Computed values

Y2O3, (001) film, about 13 Å thick, with Gd for the outermost Y by PBEsol+SOC → net moment 0.7 μB/atom
Pt$_{7}$Ti (No. 12) by DFT-r2SCAN → density of states within about 0.4 eV of the Fermi level 0.785 states/eV per atom
MgTi2C (R-3m), (11-20) surface, 7.7 Å film by AM05 (remark: doubtful: it includes the strain energy of another functional's geometry) → surface energy 2.4 J/m2
Ca2YGa6 (P6/mmm), (10-10) surface, 19.0 Å film by DFT-r2SCAN (remark: doubtful: it includes the strain energy of another functional's geometry) → surface energy 1.0 J/m2
ordered Sr$_{3}$In$_{0.5}$Al$_{0.5}$ (No. 139), (100) surface, film thickness 8.6 Å by DFT-HSE06 → work function 2.8 eV
ZnMgAlSbO$_{6}$ (No. 146) by DFT-r2SCAN → hole mass (harmonic mean over directions) 1.998 m_e, energy of mixing from AlZn2SbO6 and AlMg2SbO6 in the R3 structure 3.169 meV/atom
Nb$_{3}$Ti$_{5}$C$_{4}$ (No. 8), neutral vacant Nb site (site 2 of 2), cell size N$_{atoms}$ = 24 by DFT-r2SCAN → density of states within about 0.4 eV of the Fermi level 0.559 states/eV per atom
Pt$_{2}$ZrSr, thin (110)-oriented layer, roughly 10 angstroms thick, using the ordered phase's crystallographic axes, outermost strontium atoms replaced by barium by DFT-PBEsol → work function 2.7 eV
CuBaSeF (No. 129), (100) surface, film thickness 8.3 Å by DFT-PBEsol → electron affinity 1.9 eV
CaMgP2Te6 (R3) by rev-vdW-DF2 → mean electron mass 0.80 m_e
V2CrS6 (P-1) by PBEsol+DMFT → largest lasting moment of a d shell in the paramagnet 2.142 μB, largest instantaneous moment of a d shell 2.689 μB
AgNi$_{2}$Si (No. 123) by SCAN+rVV10 (remark: doubtful: it includes the strain energy of another functional's geometry) → energy of formation -0.3 eV/atom
V$_{2}$Co$_{4}$SiGe$_{3}$ (No. 38) by DFT-HSE06 (remark: doubtful: the cell isn't fully relaxed) → volume 14 Å³/atom
Al$_{3}$CuAuNiZr$_{3}$ (No. 143), neutral B at an interstitial site, cell size N$_{atoms}$ = 27 by DFT-r2SCAN → largest shift of a host atom 0.177 Å
ZnSr$_{4}$Ba (No. 123), Ga-on-Zn substitution, substitution level 1/4 by DFT-HSE06 → density of states within about 0.4 eV of the Fermi level 0.993 states/eV per atom
Pt2Cu3 (C2/m), neutral Cu vacancy (site 1 of 2), 30-atom cell by DFT-PBEsol → density of states within about 0.4 eV of the Fermi level 0.666 states/eV per atom
Sc$_{4}$YN$_{5}$ (No. 12), neutral vacant Sc site (site 2 of 2), cell size N$_{atoms}$ = 30 by DFT-r2SCAN (remark: doubtful: the moment doesn't fit the electron count, so bands are partly filled on this k-mesh) → net spin moment of the cell 1.843 μB, largest spin moment on one atom 0.307 μB
Sc4CoCu3 (P4/mmm), (110) surface, 11.2 Å film by DFT-HSE06 (remark: doubtful) → work function 3.6 eV
W$_{8}$Ta (No. 139) by DFT-HSE06 (remark: doubtful) → density of states within about 0.4 eV of the Fermi level 0.336 states/eV per atom
PdCo$_{4}$ (No. 166), (10$\bar{1}$1) surface, film thickness 8.8 Å by DFT-PBEsol → surface energy 2.5 J/m2
CuLuAs$_{2}$ (No. 129), (100) surface, film thickness 5.7 Å by r2SCAN+SOC → density of states within about 0.2 eV of the Fermi level 0.473 states/eV per atom
Ga$_{2}$ZnAuSr (No. 119), neutral vacant Au site, 25-atom cell, μ$_{i}$ = μ$_{i}$(pure element) by DFT-r2SCAN → defect formation energy 1.4 eV
TiZrBa$_{2}$N$_{4}$ (No. 99), C-on-N substitution (next to 1 Zr), substitution level 1/16 by DFT-PBEsol (remark: doubtful) → net spin moment of the cell 1 μB
Zn$_{2}$SeO$_{3}$ (No. 224) by DFT-PBEsol (remark: doubtful: the cell and its end members may not have kept one structure) → energy of mixing from ZnO2 and ZnSe2 in the Fm-3m structure 144.7 meV/atom